Computed values

S3SeTaW in P1, Se-site P (next to 2 Ta and 1 W), 1 out of 4
functional: SOGGA
mean density of states in a window of roughly ±0.4 eV centred on E_F: 0.485 states/eV per atom

Pd2PtYb in P4/mmm
functional: r²SCAN
mixing enthalpy with respect to Pm-3m YbPt3 and Pm-3m YbPd3: -11.09 meV/atom

PPdSm in P63/mmc, Pd-site Co, 1 out of 8
functional: PBEsol
remark: doubtful
unit-cell edge length a: 4.095 angstrom
c lattice constant: 7.958 angstrom
mean dopant-site bond length (CN = 3): 2.223 angstrom
atomic volume change ΔΩ/Ω_0: -1.320 %

TaRh3 in P63/mmc, (0001) surface, 13.3 Å film
functional: PBEsol
work function: 5.1 eV